Calculated properties

optB88-vdW//rev-vdW-DF2 gives CH2NCCH adsorbed on Al/Cu-terminated η2-CuAl(001) (axes b < c < a) (remark: the same calculation in rev-vdW-DF2 missed its lab check) an adsorption energy, with more negative values meaning stronger binding of -3.62 eV and a formation energy relative to CH4(g), NH3(g) and H2(g) of 3.51 eV.

r2SCAN+rVV10//rev-vdW-DF2 gives Ir(CH2CHCH2)3 on NH-precovered Ir(111) (5.6 NH/nm²) (1.61 nm² cell) (remark: the same calculation in rev-vdW-DF2 missed its lab check on clean surfaces; the layer has a lower arrangement that the search missed; the search may have missed a lower arrangement of the layer) an adsorption energy, with more negative values meaning stronger binding of -0.95 eV.

rev-vdW-DF2 predicts that a TiCl4 adsorbate on Al-terminated Al3Ti(110) bearing 17.9 Ti atoms nm⁻² (1.4 nm² cell) (remark: this method missed its lab check on clean surfaces; the surface itself rearranges; the program warned about an electronic state; it may split as it lands) has an adsorption energy, with more negative values meaning stronger binding of -6.64 eV and a change in adsorption energy relative to the clean surface (positive = weaker binding) of -4.30 eV.

r2SCAN+rVV10 predicts that Zr(NMe2)4 adsorbed on bare monoclinic HfO2(001) (coverage 0.95 per nm², intact) (remark: not checked against measurements; partly dissociated, with a bond stretched by over 18%; the clean slab may have lower forms) has an E_ad (negative values indicate attraction to the surface) of -5.15 eV.

optB88-vdW//rev-vdW-DF2 gives HCHO adsorbed on Ru(0001) precovered with 9.8 CO per nm² (1.02 nm² cell) (remark: the same calculation in rev-vdW-DF2 missed its lab check on clean surfaces) an adsorption energy, with more negative values meaning stronger binding of -1.18 eV and a change in adsorption energy relative to the clean surface (positive = weaker binding) of 0.18 eV.

ωB97M-V//r2SCAN+rVV10 gives InMe3 adsorbed on InP(100)-(2×2), ending in P dimers with one H each (coverage 0.72 per nm², intact) (remark: not checked against measurements; at best metastable, as a reacted form is lower in r2SCAN+rVV10) an E_ad (negative values indicate attraction to the surface) of -1.03 eV.

RPBE//rev-vdW-DF2 predicts that SiCl2 adsorbed on silicon-terminated Mo3Si(110) after deposition of 14.8 at./nm² of silicon (1.35 nm² cell) (remark: the same calculation in rev-vdW-DF2 missed its lab check on clean surfaces; an adsorbed state may be short-lived; the layer has a lower arrangement that the search missed) has an adsorption energy, with more negative values meaning stronger binding of -1.06 eV and a change in adsorption energy relative to the clean surface (positive = weaker binding) of 0.59 eV.

r2SCAN+rVV10 gives PH3 adsorbed on α-cristobalite SiO2(101) with 4.9 Si-H per nm² (coverage 0.61 per nm², intact) (remark: not checked against measurements) an E_ad (negative values indicate attraction to the surface) of -0.18 eV.

r2SCAN+rVV10 gives HNMe2 adsorbed on GaAs(110), with one OH on each top Ga and one H on each top As (coverage 0.74 per nm², intact) (remark: not checked against measurements; the surface is metastable, as it has a lower form; at best metastable, as a reacted form is lower in r2SCAN+rVV10; a bond of the surface opens) an E_ad (negative values indicate attraction to the surface) of -0.99 eV.

optB88-vdW//rev-vdW-DF2 gives Cu(iPr-amd) adsorbed on Al-terminated θ-CuAl2(001) precovered with 1.1 iPr-amd per nm² (1.83 nm² cell, iPr-amd: N,N'-diisopropylacetamidinate) (remark: the same calculation in rev-vdW-DF2 missed its lab check on clean surfaces) an adsorption energy, with more negative values meaning stronger binding of -4.67 eV and a change in adsorption energy relative to the clean surface (positive = weaker binding) of -0.24 eV.

rev-vdW-DF2 gives a HCl adsorbate on Si-terminated CoSi2(111) bearing 9.9 Cl atoms nm⁻² (1.12 nm² cell) (remark: this method missed its lab check on clean surfaces; the surface itself rearranges; the layer rearranges into a lower form than its reference; the layer has a lower arrangement that the search missed; may include a further rebuilding of the surface) an adsorption energy, with more negative values meaning stronger binding of -0.24 eV and a change in adsorption energy relative to the clean surface (positive = weaker binding) of -0.01 eV.

rev-vdW-DF2 predicts that AlCl adsorbed on Al-terminated NiAl(100) (remark: this method missed its lab check) has an adsorption energy, with more negative values meaning stronger binding of -2.64 eV and a formation energy with Al(s), HCl(g) and H2(g) as reference states of -2.25 eV.